formula & case & method & remark & result \\
\hline
MeOH adsorbed on bare β-Ga2O3(010) & coverage 0.73 × 10¹⁴ cm⁻², molecular state & RPBE-D3//r2SCAN+rVV10 & the surface is metastable, as it has a lower form & binding energy to the surface (negative if bound) -1.50 eV \\
Al(CH$_3$CH(CH$_2$)CH$_3$)2(Me-amd)* on Al–Co-terminated CoAl(110) & Me-amd: N,N'-dimethylacetamidinate & rev-vdW-DF2 & this method missed its lab check; the program warned about an electronic state & ΔE$_{ads}$ (negative for stable adsorption) -2.12 eV; formation energy taking Al(s), CH$_4$(g), NH$_3$(g) and H$_2$(g) as the reference states 6.32 eV \\
H$_2$O adsorbed on Ru/Si-terminated CsCl-type RuSi(110) & - & optB88-vdW//rev-vdW-DF2 & the same calculation in rev-vdW-DF2 missed its lab check & ΔE$_{ads}$ (negative for stable adsorption) -0.43 eV \\
c-CH$_2$CH$_2$CH$_2$CHCH adsorbed on HfSi(210) with Si termination (cell axes b < c < a) & - & r2SCAN+rVV10//rev-vdW-DF2 & the same calculation in rev-vdW-DF2 missed its lab check & ΔE$_{ads}$ (negative for stable adsorption) -1.02 eV; reaction energy of formation from gaseous CH$_4$ and gaseous H$_2$ 4.41 eV \\
H2O adsorbed on amorphous Al2O3 with 7.2 F per nm² & coverage 0.90 per nm², intact & RPBE-D3//r2SCAN+rVV10 & not checked against measurements; one small patch, and a learned potential made the glass; the surface is metastable, as it has a lower form; a bond of the surface opens & binding energy to the surface (negative if bound) -1.21 eV \\
C2H4 adsorbed on Ir(111) precovered with 3.9 I per nm² & 1.03 nm² cell & r2SCAN+rVV10//rev-vdW-DF2 & the same calculation in rev-vdW-DF2 missed its lab check on clean surfaces & ΔE$_{ads}$ (negative for stable adsorption) -1.44 eV; E$_{ads}$ − E$_{ads}$(clean surface), positive if weaker 0.16 eV \\
Mo(NMe2)4 adsorbed on hydroxylated monoclinic ZrO2(-111), with 4.5 bridging OH per nm² & coverage 0.75 × 10¹⁴ cm⁻², molecular state & HSE06-D3//r2SCAN+rVV10 & not checked against measurements; at best metastable, as a reacted form is lower in r2SCAN+rVV10; a bond of the surface opens & binding energy to the surface (negative if bound) -1.66 eV \\
pyridine adsorbed on α-cristobalite SiO2(101) with 4.9 F per nm² & coverage 0.61 × 10¹⁴ cm⁻², molecular state & RPBE-D3//r2SCAN+rVV10 & not checked against measurements & binding energy to the surface (negative if bound) -0.43 eV \\